- Li2PbRuCl8 (space group P-1): r2SCAN+rVV10 first-neighbor distance r(Ru–Cl) 2.30 angstrom, first-neighbor distance r(Li–Cl) 2.34 angstrom, first-neighbor distance r(Pb–Cl) 2.84 angstrom
- La4YSe7 (space group Cm): r2SCAN+rVV10 first-neighbor distance r(Y–Se) 2.80 angstrom, first-neighbor distance r(La–Se) 2.91 angstrom
- CrGe2 (space group Pnma): r2SCAN meta-GGA first-neighbor distance r(Cr–Ge) 2.52 angstrom
- C6H18SSi2 (space group C2/c): r2SCAN+rVV10 first-neighbor distance r(C–H) 1.09 angstrom, first-neighbor distance r(Si–C) 1.86 angstrom, first-neighbor distance r(Si–S) 2.16 angstrom